Calculated properties

compound & space group & case & method & remark & result \\
\hline
MgO & Fm-3m & Ge on Mg's site, net spin 1 μB at charge +1 and 0 μB at charge 0 & DD-r2SCAN & one charge is never the lowest (negative U); such values missed their lab check & Eem for electron capture at q = +1 (vertical, if radiative) 1.92 eV; vertical optical ionization energy, electron to the conduction band, initial charge state 0 5.37 eV; photon energy of vertical emission on hole capture at charge 0, if radiative 3.26 eV; E_abs for hole photoemission to the valence band from q = +1 (vertical) 6.70 eV \\
alpha-quartz GeO2 & P3_121, #152 & V(O) center, total spin moment of 1 μB in the +1 charge state and 0 μB in the 0 charge state, with a metastable structure in the 0 charge state & DFT (r2SCAN) & one charge is never the lowest (negative U); such energies were too low in their lab check & Eem for electron capture at q = +1 (vertical, if radiative) 0.36 eV; vertical optical ionization energy, electron to the conduction band, initial charge state 0 2.75 eV; photon energy of vertical emission on hole capture at charge 0, if radiative 1.46 eV; E_abs for hole photoemission to the valence band from q = +1 (vertical) 3.86 eV \\
diamond-cubic Ge & Fd-3m, #227 & (V(Ge) + V(Ge)) complex, overall spin moment 2 μB when the defect charge is -2, 1 μB when it is -3 & hybrid DFT (HSE06) & the spin is unsure; a lower electronic state was found; less sure for a partly filled level; such energies were too low in their lab check & Eem for electron capture at q = -2 (vertical, if radiative) 0.23 eV; vertical optical ionization energy, electron to the conduction band, initial charge state -3 0.34 eV; photon energy of vertical emission on hole capture at charge -3, if radiative 0.46 eV; E_abs for hole photoemission to the valence band from q = -2 (vertical) 0.57 eV \\
h-BN & - & C(N) center, overall spin moment 1 μB when the defect charge is 0, 0 μB when it is -1 & DFT (r2SCAN) & such energies were too low in their lab check & Eem for electron capture at q = 0 (vertical, if radiative) 2.47 eV; vertical optical ionization energy, electron to the conduction band, initial charge state -1 3.25 eV; photon energy of vertical emission on hole capture at charge -1, if radiative 1.54 eV; E_abs for hole photoemission to the valence band from q = 0 (vertical) 2.31 eV \\
rutile SnO2 & P42/mnm & S on O's site, net spin 1 μB at charge +5 and 0 μB at charge +4 & DD-r2SCAN & one charge is never the lowest (negative U); the same atoms are lower as another defect; it has rearranged away from the named sites; an unsure charge correction; such values missed their lab check & Eem for electron capture at q = +5 (vertical, if radiative) 1.08 eV; E_abs for hole photoemission to the valence band from q = +5 (vertical) 2.91 eV \\
ordered Hf0.5Zr0.5O2 & Pc, #7 & V(Hf) center, overall spin moment 1 μB when the defect charge is -3, 0 μB when it is -4 & DFT (r2SCAN) & one charge is never the lowest (negative U); such energies were too low in their lab check & Eem for electron capture at q = -3 (vertical, if radiative) 1.92 eV; vertical optical ionization energy, electron to the conduction band, initial charge state -4 4.27 eV \\
beta-Si3N4 & - & (Mg(Si) + Si(N)) complex, on N bonded to 3 Si at 1.73 Å on average, magnetization 0 μB per cell at charge +1 and 1 μB per cell at charge 0 & HISS & such values missed their lab check & Eem for electron capture at q = +1 (vertical, if radiative) 2.07 eV; vertical optical ionization energy, electron to the conduction band, initial charge state 0 4.19 eV; photon energy of vertical emission on hole capture at charge 0, if radiative 2.44 eV; E_abs for hole photoemission to the valence band from q = +1 (vertical) 4.55 eV \\
zircon-type HfSiO4 & - & Si(Hf) center, overall spin moment 1 μB when the defect charge is +1, 0 μB when it is 0 & HISS & the same atoms are lower as another defect; such values missed their lab check & Eem for electron capture at q = +1 (vertical, if radiative) 5.51 eV; E_abs for hole photoemission to the valence band from q = +1 (vertical) 2.70 eV \\
rutile TiO2 & P42/mnm & Hg on Ti's site, net spin 0 μB at charge 0 and 1 μB at charge -1, in a metastable form at charge 0 & DD-r2SCAN & one charge is never the lowest (negative U); depends on the cell's size; such values missed their lab check & Eem for electron capture at q = 0 (vertical, if radiative) 1.65 eV \\
hexagonal La2O3 & - & C(La) center, total spin moment of 1 μB in the 0 charge state and 0 μB in the -1 charge state, with a metastable structure in the 0 charge state & DFT (r2SCAN) & it has rearranged away from the named sites; one charge is never the lowest (negative U); the host also self-traps holes; such energies were too low in their lab check & photon energy of vertical emission on hole capture at charge -1, if radiative 0.32 eV; E_abs for hole photoemission to the valence band from q = 0 (vertical) 3.76 eV \\
4H-SiC & P6_3mc, #186 & (Sc(Si) + C(i)) complex, at a cubic (k) Si lattice site, total spin moment 0 μB in the +3 charge state and 1 μB in the +2 charge state & DD-r2SCAN & the same atoms are lower as another defect; one charge is never the lowest (negative U); an unsure charge correction; such values missed their lab check & Eem for electron capture at q = +3 (vertical, if radiative) 2.62 eV; E_abs for hole photoemission to the valence band from q = +3 (vertical) 0.88 eV \\
baddeleyite (ZrO2) & - & Fe(Zr) center, overall spin moment 5 μB when the defect charge is +1, 4 μB when it is 0 & DD-r2SCAN & the spin is unsure; a lower electronic state was found; such values missed their lab check & Eem for electron capture at q = +1 (vertical, if radiative) 3.47 eV \\
wurtzite AlN & P6_3mc, #186 & (Si(Al) + V(Al)) complex, total spin moment of 2 μB in the +2 charge state and 3 μB in the +1 charge state, with a metastable structure in the +2 charge state & HISS & may be a broken-symmetry spin state; the spin is unsure; the pair isn't bound at some charges; such values missed their lab check & Eem for electron capture at q = +2 (vertical, if radiative) 5.00 eV; E_abs for hole photoemission to the valence band from q = +2 (vertical) 1.61 eV \\
zinc-blende ZnSe & F-43m & Se on Zn's site, net spin 0 μB at charge +2 and 1 μB at charge +1 & DD-r2SCAN & a lower electronic state was found; such values missed their lab check & Eem for electron capture at q = +2 (vertical, if radiative) 1.58 eV; E_abs for hole photoemission to the valence band from q = +2 (vertical) 1.23 eV \\
wurtzite GaN & P63mc & Al on Ga's site next to a vacancy of Ga, net spin 2 μB at charge -1 and 1 μB at charge -2 & hybrid DFT (HSE06) & such energies were too low in their lab check & Eem for electron capture at q = -1 (vertical, if radiative) 0.83 eV; vertical optical ionization energy, electron to the conduction band, initial charge state -2 1.94 eV; photon energy of vertical emission on hole capture at charge -2, if radiative 1.28 eV; E_abs for hole photoemission to the valence band from q = -1 (vertical) 2.39 eV \\
alpha-quartz SiO2 & - & (Al(Si) + Sn(Si)) complex, total spin moment of 2 μB in the +1 charge state and 1 μB in the 0 charge state, with a metastable structure in the 0 charge state & DD-r2SCAN & such values missed their lab check & Eem for electron capture at q = +1 (vertical, if radiative) 6.89 eV; vertical optical ionization energy, electron to the conduction band, initial charge state 0 10.21 eV; photon energy of vertical emission on hole capture at charge 0, if radiative 0.37 eV; E_abs for hole photoemission to the valence band from q = +1 (vertical) 3.69 eV \\
monoclinic HfO2 & P21/c & Ca on Hf's site next to a vacancy of O, on the O site with 3 Hf neighbours at a mean 2.08 Å, net spin 0 μB at charge 0 and 1 μB at charge -1, in a metastable form at charge -1 & HISS & such values missed their lab check & Eem for electron capture at q = 0 (vertical, if radiative) 0.12 eV; vertical optical ionization energy, electron to the conduction band, initial charge state -1 3.00 eV \\
CuAu-I ordered InGaAs2 & P-4m2 & Re on Ga's site, net spin 1 μB at charge +1 and 0 μB at charge 0 & DD-r2SCAN & such values missed their lab check & Eem for electron capture at q = +1 (vertical, if radiative) 0.12 eV; vertical optical ionization energy, electron to the conduction band, initial charge state 0 0.26 eV; photon energy of vertical emission on hole capture at charge 0, if radiative 0.39 eV; E_abs for hole photoemission to the valence band from q = +1 (vertical) 0.53 eV \\
α-Al2O3 & R-3c, #167 & (Zn(Al) + H(i)) complex, overall spin moment 1 μB when the defect charge is -1, 0 μB when it is -2 & hybrid DFT (HSE06) & one charge is never the lowest (negative U); the pair isn't bound at some charges; such energies were too low in their lab check & Eem for electron capture at q = -1 (vertical, if radiative) 0.77 eV; vertical optical ionization energy, electron to the conduction band, initial charge state -2 4.85 eV; photon energy of vertical emission on hole capture at charge -2, if radiative 3.26 eV; E_abs for hole photoemission to the valence band from q = -1 (vertical) 7.34 eV \\
ZnGaInO4 & P2/m, #10 & (Al(Ga) + F(i)) complex, no cation disorder, net spin moment per supercell 2 μB in charge state +1 and 1 μB in charge state 0 & DD-r2SCAN & the same atoms are lower as another defect; such values missed their lab check & Eem for electron capture at q = +1 (vertical, if radiative) 1.62 eV; E_abs for hole photoemission to the valence band from q = +1 (vertical) 2.46 eV \\
cubic GaP & - & H(i) center, total spin moment of 0 μB in the +1 charge state and 1 μB in the 0 charge state, with a metastable structure in the 0 charge state & DFT (r2SCAN) & one charge is never the lowest (negative U); such energies were too low in their lab check & Eem for electron capture at q = +1 (vertical, if radiative) 0.28 eV; vertical optical ionization energy, electron to the conduction band, initial charge state 0 0.78 eV; photon energy of vertical emission on hole capture at charge 0, if radiative 1.07 eV; E_abs for hole photoemission to the valence band from q = +1 (vertical) 1.57 eV \\
zinc-blende InP & F-43m, #216 & Os(In) center, overall spin moment 0 μB when the defect charge is +1, 1 μB when it is 0 & DD-r2SCAN & such values missed their lab check & Eem for electron capture at q = +1 (vertical, if radiative) 0.28 eV; vertical optical ionization energy, electron to the conduction band, initial charge state 0 0.62 eV; photon energy of vertical emission on hole capture at charge 0, if radiative 0.86 eV; E_abs for hole photoemission to the valence band from q = +1 (vertical) 1.20 eV \\
bixbyite In2O3 & - & (Mo(In) + H(i)) complex, on In bonded to 6 O at 2.19 Å on average, magnetization 1 μB per cell at charge +3 and 2 μB per cell at charge +2 & hybrid DFT (HSE06) & the pair isn't bound at some charges; the host also self-traps holes; such energies were too low in their lab check & photon energy of vertical emission on hole capture at charge +2, if radiative 0.97 eV \\
cubic Y2O3 & - & V(Y) center, on Y bonded to 6 O at 2.28 Å on average, magnetization 3 μB per cell at charge +2 and 2 μB per cell at charge +1 & DFT (r2SCAN) & the spin is unsure; one charge would lose its carrier to a band; such energies were too low in their lab check & Eem for electron capture at q = +2 (vertical, if radiative) 4.04 eV \\
wurtzite ZnO & - & (Si(Zn) + V(O)) complex, overall spin moment 1 μB when the defect charge is +3, 0 μB when it is +2 & DD-r2SCAN & one charge is never the lowest (negative U); the pair isn't bound at some charges; such values missed their lab check & Eem for electron capture at q = +3 (vertical, if radiative) 0.61 eV; vertical optical ionization energy, electron to the conduction band, initial charge state +2 2.73 eV; photon energy of vertical emission on hole capture at charge +2, if radiative 0.62 eV; E_abs for hole photoemission to the valence band from q = +3 (vertical) 2.74 eV \\
diamond cubic Si & - & (B(Si) + S(Si)) complex, overall spin moment 0 μB when the defect charge is +1, 1 μB when it is 0 & hybrid DFT (HSE06) & such energies were too low in their lab check & Eem for electron capture at q = +1 (vertical, if radiative) 0.25 eV; vertical optical ionization energy, electron to the conduction band, initial charge state 0 0.34 eV; photon energy of vertical emission on hole capture at charge 0, if radiative 0.80 eV; E_abs for hole photoemission to the valence band from q = +1 (vertical) 0.89 eV \\
cubic BAs & F-43m & As on B's site, net spin 0 μB at charge +2 and 1 μB at charge +1 & DFT (r2SCAN) & such energies were too low in their lab check & Eem for electron capture at q = +2 (vertical, if radiative) 0.84 eV; vertical optical ionization energy, electron to the conduction band, initial charge state +1 0.98 eV; photon energy of vertical emission on hole capture at charge +1, if radiative 0.40 eV; E_abs for hole photoemission to the valence band from q = +2 (vertical) 0.54 eV \\